{"compound": "Au8SF6", "space_group": "No. 148", "method": "PET-MAD-S 1.6+D3(BJ) (machine-learned potential)", "elastic stiffness constant C44 [GPa]": 13.42, "Poisson's ratio νH in the Hill approximation": 0.448, "isotropic aggregate VP [km s⁻¹]": 2.997, "transverse sound velocity vt of the polycrystalline aggregate [km s⁻¹]": 0.923, "elastic Debye temperature θD [K]": 123.8}
{"compound": "Mn2Co4AlGe", "space_group": "P4/mmm", "method": "PET-OMat-S (machine-learned potential)", "elastic stiffness constant C44 [GPa]": 140.9, "Poisson's ratio νH in the Hill approximation": 0.293, "isotropic aggregate VP [km s⁻¹]": 6.705, "transverse sound velocity vt of the polycrystalline aggregate [km s⁻¹]": 3.628, "elastic Debye temperature θD [K]": 531.9}
{"compound": "Ti9Mn3CN2", "space_group": "No. 164", "method": "MACE-MPA-0 (machine-learned potential)", "elastic stiffness constant C44 [GPa]": 75.72, "Poisson's ratio νH in the Hill approximation": 0.285, "isotropic aggregate VP [km s⁻¹]": 6.917, "transverse sound velocity vt of the polycrystalline aggregate [km s⁻¹]": 3.792, "elastic Debye temperature θD [K]": 524.6}
{"compound": "CdIn2O4", "space_group": "P-42m", "method": "MACE-MPA-0 (machine-learned potential)", "elastic stiffness constant C44 [GPa]": 28.65, "Poisson's ratio νH in the Hill approximation": 0.344}